Crystal	Space group	Functional	Formation energy [eV/atom]
ordered Ta0.25Nb0.75O2	Cmmm, no. 65	DFT-PBE	-2.55